Computed values

Q: What does r2SCAN+rVV10 give for CrPSe₃(100) (space group C2/m)?
A: The ionisation energy is 4.93 eV.

Q: What does r²SCAN give for pyrite-type zinc diselenide(100) (space group Pa3̄)?
A: The ionisation energy is 5.18 eV.